We ran r2SCAN meta-GGA on a W atom occupying a Dy lattice site (WDy) in cubic dysprosium oxide (on the 8a site with 6 O neighbours at a mean 2.28 Å) (remark: the spin is unsure) and found that its number of unpaired electrons outside 4f shells in charge state +3 is 0.0, its number of unpaired electrons outside 4f shells in charge state +2 is 1, its number of unpaired electrons outside 4f shells in charge state +1 is 2, its number of unpaired electrons outside 4f shells in charge state 0 is 3 and its number of unpaired electrons outside 4f shells in charge state -1 is 2. When the reaction Al(C₂H₅)₂* → Al(C₂H₅)* + C₂H₅* on Al-terminated γ-TiAl(110) is calculated with harmonic transition-state theory on RPBE//rev-vdW-DF2 (remark: no saddle, as the path falls straight to the products; a reactant or product has no intact minimum), the log10 of the reverse reaction rate per site in s⁻¹ at unit coverages and 300 °C is 9.3. We ran r²SCAN+rVV10 on the reaction Zr* + 4 F* + Hhfac(g) → Zr vacancy + ZrF3(hfac)(g) + HF(g) at a top Zr atom (originally bonded to 6 F) on ZrF₄(1̄11) in the β phase (1.80 nm² cell) (remark: this method missed its lab check on which materials etch) and found that its overall reaction energy per removed atom is 2.66 eV. We ran scalar-relativistic PBE0 on a free pair of neutral zirconium and cesium atoms (lowest electronic state found, relative to the separate atoms) (remark: not checked against measurements) and found that its interaction energy ΔE_int at 1.4 Å is 63.22 eV, its interaction energy ΔE_int at 1.5 Å is 43.75 eV, its interaction energy ΔE_int at 1.6 Å is 30.31 eV, its interaction energy ΔE_int at 1.8 Å is 14.11 eV, its interaction energy ΔE_int at 2 Å is 6.244 eV and its interaction energy ΔE_int at 2.2 Å is 2.512 eV. We ran HSE06 hybrid DFT on a Ti atom occupying a Mo lattice site (TiMo) in 2H-molybdenum disulfide [P6₃/mmc] (remark: not converged with the cell's size; less sure for a partly filled d or f shell; this method missed its lab check) and found that its (0/-1) CTL above the VBM is 0.24 eV and its (0/-1) CTL below the CBM is 1.21 eV. We ran r²SCAN+rVV10 on the reaction [C2H5O]* + Mo(NtBu)2(NMe2)2 → NMe2* + [C2H5O]Mo(NtBu)2(NMe2) (Mo(NtBu)2(NMe2)2 = bis(tert-butylimido)bis(dimethylamido)molybdenum) at a full inhibitor layer of ethanol (bound by EtOH → C2H5O* + ½ H2; 5.9 per nm²), less one molecule per cell, on clean Mo(110) surface (1.54 nm² cell) (remark: not checked against measurements; the reference layer relaxed to a lower form) and found that its ΔE_rxn (separated reactants → adsorbed products) is 0.16 eV and its reaction energy between isolated reactants and isolated products is 1.00 eV. We ran r²SCAN ΔSCF on r²SCAN+rVV10 geometries on a surface O atom (bonded to 4 Ga; 3.3 Å below the surface's top heavy atom; one of 4 alike) of hydroxylated β-Ga2O3(010), with 5.8 terminal OH and 5.8 bridging OH per nm² (remark: its lab check passed, but had no case like this) and found that its O 1s core-electron binding energy (CEBE) relative to vacuum after calibration to a single measured line is 535.92 eV, its O 1s relative binding energy (substrate line set to zero) is 0.18 eV, its initial-state component of the O 1s binding energy shift with respect to the substrate line is 0.29 eV and its final-state term of ΔEB(O 1s) relative to the substrate peak is -0.11 eV. We ran transition-state theory on HSE06-D3(BJ)//r²SCAN+rVV10 on the reaction [C2H2N3]* + Mo(CO)6 → [C2H2N3]Mo(CO)5* + CO at a full inhibitor layer of 1,2,4-triazole (bound by triazole + NH2* → C2H2N3* + NH3; 3.4 per nm²), less one molecule per cell, on amorphous Si₃N₄ with 4.3 NH₂ and 4.3 NH per 100 Å² of surface (1.16 nm² cell, gas at 10 Pa) (remark: not checked against measurements; its edge-sharing tetrahedra may be unusually reactive; one patch of a glass that a learned potential made; the slab has a lower form; with estimated vibrations) and found that its log10 of the net turnover frequency in s⁻¹ at 150 °C, neglecting competing reactions is -7.7, its log10 of the net turnover frequency in s⁻¹ at 250 °C, neglecting competing reactions is -6.2 and its log10 of the net turnover frequency in s⁻¹ at 350 °C, neglecting competing reactions is -5.1. When S on O's site next to interstitial Cu in α-quartz SiO2 [P3221] (charge +1, atom: Cu with 3 O at 1.97 to 2.30 Å and 1 S at 2.13 Å, part of the defect) is calculated with HSE06 ΔSCF on r²SCAN geometries (remark: such values missed their lab check, which had only other elements), the Cu 2p core-level binding energy shift relative to interstitial Cu in charge state +1 is -0.04 eV. We ran r²SCAN ΔSCF on r²SCAN+rVV10 geometries on a C atom (bonded to 4 C) of intact adsorbed tBuCOOH on clean Ru(0001) surface (coverage 0.99 per nm²) (remark: its lab check passed, but had no case like this; the hole is probably overscreened in this small cell; a charge-transfer final state, so the main line may lie higher) and found that its C 1s BE (vs. EF, one-point calibration to experiment) is 285.85 eV. When an O atom (neighbours Zn at 1.84 Å (which has 3 O), Zn at 2.01 Å (5 O), In at 2.18 Å (6 O), In at 2.22 Å (6 O); 3.13 Å from the defect) at an O vacancy (charge +2; the missing O was bonded to 1 Ga and 2 Zn; nearest metals Zn at 2.4 Å, Zn at 2.5 Å, Ga at 2.7 Å, In at 2.9 Å and Ga at 3.4 Å) in amorphous In-Ga-Zn oxide (In:Ga:Zn = 5:1:3) is calculated with LAK on r²SCAN geometries (remark: such values missed their lab check; a learned potential made the glass; the sign means little, as η is near 1), the C_Q(¹⁷O) is 3.07 MHz and the quadrupole asymmetry parameter η is 0.97. We ran PBE0-D3(BJ) on gaseous Ru(mmp)2 (mmp: 1-methoxy-2-methyl-2-propoxo) and found that its dipole moment is 0.01 D, its energy of the highest occupied molecular orbital is -4.84 eV, its calculated E_gap (HOMO-LUMO) is 3.59 eV, its zero-point vibrational energy is 837.7 kJ mol⁻¹, its entropy at 298 K and standard pressure is 576 J/(mol K) and its harmonic wavenumber of the most intense infrared absorption is 982 cm^-1. We ran HSE06 on r²SCAN geometries on an O atom (bonded to 2 In and 1 Ga; 3.84 Å from the defect) at an O vacancy (charge +2; the missing O was bonded to 3 In and 1 Zn; nearest metals Zn at 1.7 Å, In at 2.2 Å, In at 2.3 Å, Ga at 3.1 Å and Ga at 3.3 Å) in amorphous InGaZnO4 (remark: such values missed their lab check; a learned potential made the glass; includes a lasting rearrangement of the glass) and found that its C_Q(¹⁷O) is 4.65 MHz. We ran DFT (PBEsol) on the band of the Si-H stretch of SiH3 bonded to Si (the lower in wavenumber of 2 such; one mode per cell) at the reacting site after the step SiH4(g) → SiH3* + H* (at an atom of a step's edge and the lower terrace's nearest (bare Si and bare C); with very narrow terraces) on otherwise H-covered 4H-SiC(000-1) with bilayer steps (2.6 nm² cell) (remark: not checked against measurements; the product may have lower forms; rough, from few k-points) and found that its infrared intensity per cell, sum of the two in-plane polarizations is 1.3 km/mol. We ran transition-state theory on rev-vdW-DF2//r²SCAN+rVV10 on the reaction O-H* + Hf(NMe2)4 → O-Hf(NMe2)3* + HNMe2 (Hf(NMe2)4 = tetrakis(dimethylamido)hafnium) at a full inhibitor layer of butylphosphonic acid (bound by BuPO3H2 + OH* → PC4H10O3* + H2O; 5.4 per nm²) on amorphous Al₂O₃ with 7.2 OH per 100 Å² of surface (1.11 nm² cell, gas at 10 Pa) (remark: not checked against measurements; from a constrained structure, not a true saddle; one patch of a glass that a learned potential made; the final products' energy is unknown; the reference layer relaxed to a lower form; the slab has a lower form; with estimated vibrations) and found that its log10 of the net turnover frequency in s⁻¹ at 150 °C, neglecting competing reactions is -176.5, its log10 of the net turnover frequency in s⁻¹ at 250 °C, neglecting competing reactions is -143.8 and its log10 of the net turnover frequency in s⁻¹ at 350 °C, neglecting competing reactions is -121.5. When the reaction SiHCl(g) + H* → SiH2Cl* (insertion in a surface bond) at a surface Si atom on hydrogen-passivated silicon (111) surface (1.15 nm² cell) is calculated with HSE06-D3(BJ)//r²SCAN+rVV10 with a CCSD(T) cluster correction (remark: not checked against measurements), the activation energy Ea measured from the adsorbed state is 0.05 eV, the transition-state energy relative to the separated reactants is -0.48 eV and the energy barrier in the reverse direction is 1.96 eV. We ran transition-state theory on optB88-vdW//r²SCAN+rVV10 on hexanethiol adsorbed on bare W(110) (1.13 nm² cell, gas at 10 Pa) (remark: not checked against measurements) and found that its log10 of the equilibrium site occupancy (fraction of sites) by the intact molecule at 250 °C, neglecting reactions is 0.0. We ran r²SCAN-D4//ωB97X-D3(BJ) on the ionizing electron–Ge(SiH₃)₂ collision producing Ge(SiH₃) + SiH₃⁺ + 2e in the gas phase (remark: not checked against measurements) and found that its thermodynamic threshold energy at 0 K is 10.71 eV. When antisite mixing between the sublattices of cubic nickel disilicide [Fm3̄m] (long-range order parameter 0.89, where 1 is ordered and 0 random, atoms at rest, averaged over directions) is calculated with PBEsol + Kubo-Greenwood (remark: not checked against measurements), the residual electrical resistivity is 60.7 μΩ-cm. When an O atom (in CH2O; bonded to C, and to 2 Hf of the surface) of reacted HCHO (turned into CH3O2 (with OH from the slab, on Hf)) on amorphous HfO2 with 6.7 OH per nm² (coverage 0.84 per nm²) is calculated with r²SCAN ΔSCF on r²SCAN+rVV10 geometries (remark: its lab check passed, but had no case like this; one small patch, and a learned potential made the glass; other products may be lower), the O 1s core ionization energy (relative to the vacuum level of the surface with no adsorbate, calibrated using one experimental peak) is 535.73 eV, the O 1s relative binding energy (substrate line set to zero) is 1.38 eV, the initial-state component of the O 1s binding energy shift with respect to the substrate line is 0.73 eV and the final-state term of ΔEB(O 1s) relative to the substrate peak is 0.65 eV. When Bi-doped 3C-SiC (F-43m) with 6.25% of the Si sites substituted (3.0×10²¹ cm⁻³) (periodic array of neutral dopants, at the undoped r2SCAN lattice, no spin-orbit coupling) is calculated with HSE06 on r²SCAN geometries (remark: this method missed its lab check), the calculated Eg(charged) − Eg(neutral) for the undoped host with as many extra electrons in jellium is -0.108 eV, the electron optical mass in the jellium-doped pure host at equal carrier density is 0.392 m_0 and the unscreened plasma energy ħω_p of the undoped host at the same electron density in jellium is 3.26 eV. We ran RPBE//PBE0-D3(BJ) on the gas-phase reaction BHBr2 → BBr2 + H (remark: not checked against measurements) and found that its ΔHr(T = 298 K) is 400.5 kJ mol⁻¹. When an In atom (neighbours O at 2.03, 2.06, 2.06 and 2.09 Å; nearest metal Ga at 3.25 Å; 2.54 Å from the defect) at interstitial H (charge 0; as H on metal; nearest metals In at 1.9 Å, Ga at 2.3 Å, In at 2.5 Å, Ga at 2.9 Å and In at 3.1 Å) in non-crystalline In-Ga oxide of metal composition In:Ga = 1:1 is calculated with LAK on r²SCAN geometries (remark: a learned potential made the glass; the structure isn't a minimum in HSE06; this form is never the stable one in HSE06), the integrated s spin density within the atom's PAW sphere is -0.004 electrons, the p-electron spin moment of the atom within its PAW sphere is -0.005 electrons and the nd↑ − nd↓ in the atom's PAW sphere is -0.001 electrons. When wurtzite GaN with Mg on 16.7% of the cation sites and Hf on 16.7% of the cation sites ((0001) film at +2% biaxial strain, one quasi-random Ga32Mg8Hf8N48 cell) is calculated with r²SCAN+rVV10 (remark: this method missed its lab check), the εxx^∞ (x ⊥ c) is 5.66 and the ion-clamped dielectric constant parallel to c is 5.82. When the gas-phase dissociation WS2 → WS + S is calculated with PBE0-D3(BJ)//ωB97X-D3(BJ) (remark: not checked against measurements; a ground state's spin is unsure), the BDE at 0 K is 5.38 eV. When a Zn atom (neighbours O at 1.95, 1.98 and 2.07 Å; H at 1.58 Å; nearest metal Zn at 2.81 Å; 1.58 Å from the defect) at an O vacancy holding one H (charge -1; as H on metal; the missing O was bonded to 1 In and 2 Zn; nearest metals Zn at 1.6 Å, Zn at 1.9 Å, In at 2.0 Å, Zn at 3.0 Å and Zn at 3.1 Å) in amorphous In-Ga-Zn-O (In:Ga:Zn = 1:1:2) is calculated with LAK ΔSCF on r²SCAN geometries (remark: not checked against measurements; a learned potential made the glass; it may ionize in a larger cell; metals trap two of the electrons, and in HSE06 such forms are almost never as stable as charge +1; without the cell's charged background, about 0.2 eV higher per unit of positive charge), the Zn 2p BE shift vs. mean Zn BE of the defect-free film is -0.08 eV. We ran RPBE on r²SCAN geometries on interstitial Cu in amorphous Ni₅₅W₄₅ (relaxed from the largest voids, mean over sites) (remark: the same calculation in r2SCAN missed its lab check; a learned potential made the glass; single hops understate the barrier to diffusion) and found that its lowest single-hop migration barrier is 1.66 eV. When CoI₂⁺ formation from gas-phase CoI₃ (e⁻ + CoI₃ → CoI₂⁺ + I + 2e⁻) is calculated with PBE0-D3(BJ)//ωB97X-D3(BJ) (remark: not checked against measurements; includes a large, rough spin-orbit shift; a ground state's spin is unsure), the thermodynamic threshold energy at 0 K is 10.27 eV. When the gas-phase dissociative ionization e⁻ + GeCl3I → GeCl3⁺ + I + 2 e⁻ is calculated with r²SCAN-D4//ωB97X-D3(BJ) (remark: not checked against measurements), the thermodynamic threshold energy at 0 K is 11.03 eV. When a C atom (bonded to 3 H and Si; one of 3 alike) of intact adsorbed SiMe3Cl on clean Ir(111) surface (coverage 0.98 per nm²) is calculated with r²SCAN ΔSCF on r²SCAN+rVV10 geometries (remark: its lab check passed, but had no case like this; at best metastable, as a reacted form is lower), the C 1s BE (vs. EF, one-point calibration to experiment) is 283.89 eV. When an O atom (bonded to 3 In at 2.01 to 2.21 Å) in amorphous In-Ga-Zn-O (In:Ga:Zn = 3:1:2) (defect-free, quenched sample 5) is calculated with r2SCAN meta-GGA (remark: such values missed their lab check; a learned potential made the glass), the C_Q(¹⁷O) is 4.30 MHz and the quadrupole asymmetry parameter η is 0.84. We ran DFT-LDA on HfO₂:Ba (Pca2₁, 3.12% cation-site substitution, 1.56% of O sites vacant for charge balance) ((001) film at 0% biaxial strain, one quasi-random Hf31BaO63 cell) (remark: not checked against measurements) and found that its one third of the trace of the static dielectric tensor at fixed strain is 21.4, its out-of-plane static relative permittivity of the film, strain-clamped is 21.9, its ⟨ε∞⟩ is 5.14, its ε11^S (static, a = long axis) is 19.4, its static dielectric tensor component ε22 at constant strain is 22.9 and its low-frequency dielectric constant along [001], the polar axis, at constant strain is 21.9.